Simulation summary

HSE06 run on TaTiSi (Fmmm) finished: formation energy = -0.74 eV/atom
RPA@r²SCAN run on VRuO₄ (Cmmm) finished: formation energy = -1.70 eV/atom
PET-OMat-S (machine-learned potential) run on LaNiAl2 (Cmcm) finished: formation energy = -0.58 eV/atom
PET-OMAD-S (machine-learned potential) run on Ga₂Al₂As₃Sb (Cmm2) finished: formation energy = -0.28 eV/atom